First-principles data

Formula, Symmetry, Case, Theory, Remark, Result
ordered Sc0.75Al0.25N, Cmmm, "neutral point defect V(Al), 32-atom host supercell", PBE, "doubtful: the moment doesn't fit the electron count, so bands are partly filled on this k-mesh", cell spin magnetic moment 0.769 μ_B; maximum atom-resolved spin moment 0.134 μ_B
LuGa3, -, "slab cut parallel to the (111) plane, about 10 Å thick, with aluminum in place of the outermost gallium", PBE, doubtful, electronic density of states near the Fermi level (within about 0.2 eV) 0.428 states/eV per atom
CdYO2Br, P21/m, -, HSE06@PBE, -, theoretical band gap 3.81 eV
Hf3TaSi8, C222, -, r²SCAN, -, electronic density of states near the Fermi level (within about 0.4 eV) 0.225 states/eV per atom
TiOBr (titanium(III) oxybromide), Pmmn, "2D sheet, thickness 1 layer", rev-vdW-DF2, -, ΔHf -2.36 eV/atom
Al2Ge2O7, C2/c, "(001) surface, 9.1 Å film", PBE, -, ionisation energy 7.95 eV
zirconium sulfocarbide MAX phase, P63/mmc, "point defect P(C), 1 out of 8", r²SCAN, -, energy of substitution 0.34 eV
HgZn2SeTe2, P3m1, "neutral point defect Hg(Te) (next to 4 Zn), 24-atom supercell, referenced to the pure elements", MACE-MPA-0+D3(BJ) (machine-learned potential), -, formation enthalpy 2.29 eV
SnGe2Sb6Te12, -, 2D sheet, PET-OMat-S (machine-learned potential), -, ΔHf -0.14 eV/atom
Ni3InBi, P-6m2, "point defect Cd(In), 1 out of 6", LDA, -, electronic density of states near the Fermi level (within about 0.4 eV) 0.738 states/eV per atom
B4As3Sb, Cm, -, r²SCAN, -, theoretical largest gap near EF 1.024 eV; theoretical E_gap (HOMO-LUMO) 1.024 eV
HfZrS4, P-3m1, "neutral Zr vacancy, 24-atom cell", SCAN, "doubtful: the moment doesn't fit the electron count, so bands are partly filled on this k-mesh", theoretical E_gap (HOMO-LUMO) 0.000 eV
AlBN2, Pmc21, "point defect Pb(Al), 1 out of 8", r2SCAN+rVV10, -, cell spin magnetic moment 1 μ_B; maximum atom-resolved spin moment 0.193 μ_B
Ga4Al3InN8, R-3m, -, PET-OMat-S+D3(BJ) (machine-learned potential), -, ΔHf -0.52 eV/atom
BiPO4 (bismuth(III) phosphate), Cmcm, "(001) facet, t_film = 10.8 Å", WC, -, CBM depth below vacuum 3.36 eV
IrNi2Au, Pmmm, "(110) facet, t_film = 4.3 Å", PBE, -, γ_surf 1.55 J/m^2